DFT results

r2SCAN + transition-state theory with r2SCAN vibrations predicts that Al6Re [#63] (stoichiometric crystal) (remark: this method missed its lab check on diffusion in compounds; a lower path may exist) has an E_a of the formula-unit net-transport diffusivity (not tracer) at 300 °C, ∥ a of 3.93 eV, a log10 of the mass-transport (not tracer) diffusion coefficient of whole formula units in cm²/s at 100 °C along the a axis of -50.7, a log10 of the mass-transport (not tracer) diffusion coefficient of whole formula units in cm²/s at 300 °C along the a axis of -32.2, a log10 of the mass-transport (not tracer) diffusion coefficient of whole formula units in cm²/s at 400 °C along the a axis of -27.1, a pre-exponential factor of the net-transport (non-tracer) diffusion coefficient of whole formula units along the a axis of 200 cm²/s and an activation volume ΔV* of the net-transport diffusion coefficient of complete formula units along a (not a tracer coefficient) of -0.99 atomic volumes.